* corundum (Al2O3), C_Al–Mg_Al center, charge state +3, C1 symmetry: RPBE at r2SCAN's lattice (remark: the ground state's spin is unsure) average distance between the defect C atom and 3 neighboring O atoms 1.303 Å